We ran DFT (LDA) on wurtzite-structure Al0.75Sc0.25N containing 4.17 at.% zinc and 4.17 at.% hafnium relative to total cations (zero stress, one Al32Sc12Hf2Zn2N48 SQS supercell, coherent switching path through the planar layered-hexagonal structure) (remark: the same calculation in r2SCAN+rVV10 missed its lab check; real films switch at far lower fields) and found that its forward-switching intrinsic Ec, from the steepest gradient of the energy–polarization path is 9.8 MV/cm and its intrinsic coercive field from the maximum slope of the switching path, backward is 9.5 MV/cm.
When ZrO2 (polar orthorhombic Pca2₁) doped with Zn on 3.12% of the cation sublattice and charge-balanced by vacancies on 1.56% of O sites ((001) layer under equibiaxial strain of 0%, one Zr31ZnO63 special quasi-random cell, domain-wall-free switching with interchange of spacer and polar sublayers) is calculated with DFT (LDA) (remark: the same calculation in r2SCAN+rVV10 missed its lab check; real films switch at far lower fields), the forward-switching intrinsic Ec, from the steepest gradient of the energy–polarization path is 8.2 MV/cm and the intrinsic coercive field from the maximum slope of the switching path, backward is 6.0 MV/cm.
When Ga,V-codoped polar orthorhombic ZrO2 (Pca2₁) with 3.12% Ga and 3.12% V on the cation sites (cell relaxed to zero stress, single Zr30GaVO64 SQS, all units switched together through Pbcm, oxygen penetrating the cation planes) is calculated with DFT-r2SCAN (remark: the same calculation in r2SCAN+rVV10 missed its lab check; real films switch at far lower fields), the forward-switching intrinsic Ec, from the steepest gradient of the energy–polarization path is 12.7 MV/cm and the intrinsic coercive field from the maximum slope of the switching path, backward is 13.3 MV/cm.
We ran DFT-r2SCAN on wurtzite-structure AlN containing 8.33 at.% zinc and 8.33 at.% zirconium relative to total cations (ε = +1% (biaxial), (0001) film, Al40Zn4Zr4N48 SQS supercell, collective wurtzite-to-wurtzite inversion via the layered-hexagonal geometry) (remark: the same calculation in r2SCAN+rVV10 missed its lab check; real films switch at far lower fields) and found that its forward-switching intrinsic Ec, from the steepest gradient of the energy–polarization path is 27.1 MV/cm and its intrinsic coercive field from the maximum slope of the switching path, backward is 27.2 MV/cm.
When wurtzite GaN with In on 8.33% of the cation sites ((0001) film at +2% biaxial strain, one quasi-random Ga44In4N48 cell, uniform polarization reversal through the layered hexagonal structure) is calculated with DFT (LDA) (remark: the same calculation in r2SCAN+rVV10 missed its lab check; real films switch at far lower fields), the forward-switching intrinsic Ec, from the steepest gradient of the energy–polarization path is 37.9 MV/cm and the intrinsic coercive field from the maximum slope of the switching path, backward is 37.9 MV/cm.
We ran DFT-r2SCAN on polar orthorhombic (Pca21) ZrO2 with uncompensated vacancies on 1.56% of the O sites ((001) film at -2% biaxial strain, Zr32O63 cell, uniform polarization reversal with oxygen crossing the cation planes, through Pbcm) (remark: the same calculation in r2SCAN+rVV10 missed its lab check; real films switch at far lower fields) and found that its forward-switching intrinsic Ec, from the steepest gradient of the energy–polarization path is 16.5 MV/cm and its intrinsic coercive field from the maximum slope of the switching path, backward is 16.6 MV/cm.
We ran DFT-PBEsol on polar orthorhombic (Pca21) Hf0.75Zr0.25O2 with Sr on 6.25% of the cation sites and compensating vacancies on 3.12% of the O sites (stress-free, one quasi-random Hf23Zr7Sr2O62 cell, uniform polarization reversal with oxygen crossing the cation planes, through Pbcm) (remark: the same calculation in r2SCAN+rVV10 missed its lab check; real films switch at far lower fields) and found that its forward-switching intrinsic Ec, from the steepest gradient of the energy–polarization path is 18.1 MV/cm and its intrinsic coercive field from the maximum slope of the switching path, backward is 18.0 MV/cm.
When wurtzite GaN with Zn on 16.7% of the cation sites and Zr on 16.7% of the cation sites ((0001) film at 0% biaxial strain, one quasi-random Ga32Zn8Zr8N48 cell, uniform polarization reversal through the layered hexagonal structure) is calculated with DFT-PBEsol (remark: the same calculation in r2SCAN+rVV10 missed its lab check; real films switch at far lower fields), the forward-switching intrinsic Ec, from the steepest gradient of the energy–polarization path is 28.8 MV/cm and the intrinsic coercive field from the maximum slope of the switching path, backward is 28.8 MV/cm.
We ran DFT-r2SCAN on Ba,Nb-codoped polar orthorhombic ZrO2 (Pca2₁) with 6.25% Ba and 12.5% Nb on the cation sites (stress-free, one Zr26Nb4Ba2O64 SQS, homogeneous ferroelectric reversal along the tetragonal-mediated path) (remark: the same calculation in r2SCAN+rVV10 missed its lab check; real films switch at far lower fields) and found that its forward-switching intrinsic Ec, from the steepest gradient of the energy–polarization path is 7.9 MV/cm and its intrinsic coercive field from the maximum slope of the switching path, backward is 9.3 MV/cm.
We ran DFT-r2SCAN on wurtzite ZnO with Li on 4.17% of the cation sites and compensating vacancies on 2.08% of the O sites (stress-free, one quasi-random Zn46Li2O47 cell, uniform polarization reversal through the layered hexagonal structure) (remark: the same calculation in r2SCAN+rVV10 missed its lab check; real films switch at far lower fields) and found that its forward-switching intrinsic Ec, from the steepest gradient of the energy–polarization path is 17.7 MV/cm and its intrinsic coercive field from the maximum slope of the switching path, backward is 17.3 MV/cm.
When polar orthorhombic (Pca21) ZrO2 with Mg on 6.25% of the cation sites and compensating vacancies on 3.12% of the O sites ((001) film at 0% biaxial strain, one quasi-random Zr30Mg2O62 cell, uniform polarization reversal through the tetragonal structure) is calculated with r²SCAN+rVV10 (remark: this method missed its lab check; the polar phase is strongly distorted; probably an upper bound; real films switch at far lower fields), the forward-switching intrinsic Ec, from the steepest gradient of the energy–polarization path is 4.2 MV/cm and the intrinsic coercive field from the maximum slope of the switching path, backward is 5.0 MV/cm.
We ran DFT-PBEsol on o-ZrO2 (Pca2₁, polar) ((101) film, biaxial strain ε = +2%, uniform switching, spacer layer becoming polar and polar layer becoming spacer) (remark: the same calculation in r2SCAN+rVV10 missed its lab check; real films switch at far lower fields) and found that its forward-switching intrinsic Ec, from the steepest gradient of the energy–polarization path is 7.4 MV/cm and its intrinsic coercive field from the maximum slope of the switching path, backward is 7.3 MV/cm.
When Hf0.5Zr0.5O2 (polar orthorhombic Pca2₁) doped with Tm on 6.25% of the cation sublattice and charge-balanced by vacancies on 1.56% of O sites (stress-free, one Hf15Zr15Tm2O63 SQS, homogeneous ferroelectric reversal along the tetragonal-mediated path) is calculated with DFT-r2SCAN (remark: the same calculation in r2SCAN+rVV10 missed its lab check; real films switch at far lower fields), the forward-switching intrinsic Ec, from the steepest gradient of the energy–polarization path is 11.1 MV/cm and the intrinsic coercive field from the maximum slope of the switching path, backward is 8.9 MV/cm.
We ran r²SCAN+rVV10 on HfO2 (orthorhombic, Pca21, polar) with 1.56% of the anions replaced by Se (homogeneous switching via polar/spacer layer exchange, stress-free Hf32O63Se cell) (remark: this method missed its lab check; real films switch at far lower fields) and found that its forward-switching intrinsic Ec, from the steepest gradient of the energy–polarization path is 13.0 MV/cm and its intrinsic coercive field from the maximum slope of the switching path, backward is 12.7 MV/cm.
We ran DFT (LDA) on Mg,Ta-codoped polar orthorhombic Hf0.5Zr0.5O2 (Pca2₁) with 3.12% Mg and 6.25% Ta on the cation sites (cell relaxed to zero stress, single Zr15Hf14Ta2MgO64 SQS, all units switched together through Pbcm, oxygen penetrating the cation planes) (remark: the same calculation in r2SCAN+rVV10 missed its lab check; real films switch at far lower fields) and found that its forward-switching intrinsic Ec, from the steepest gradient of the energy–polarization path is 15.9 MV/cm and its intrinsic coercive field from the maximum slope of the switching path, backward is 16.0 MV/cm.
We ran DFT-r2SCAN on Ba,Nb-codoped polar orthorhombic HfO2 (Pca2₁) with 3.12% Ba and 6.25% Nb on the cation sites (stress-free cell, one SQS of composition Hf29Nb2BaO64, uniform +P to -P reversal, polar ↔ spacer layers) (remark: the same calculation in r2SCAN+rVV10 missed its lab check; another path to the same state is lower; real films switch at far lower fields) and found that its forward-switching intrinsic Ec, from the steepest gradient of the energy–polarization path is 10.7 MV/cm and its intrinsic coercive field from the maximum slope of the switching path, backward is 12.7 MV/cm.